r2SCAN+rVV10 gives caesium cadmium triiodide in C2/m a nearest neighbours (Cd–I) of 2.74 Å and a nearest neighbours (Cs–I) of 3.87 Å.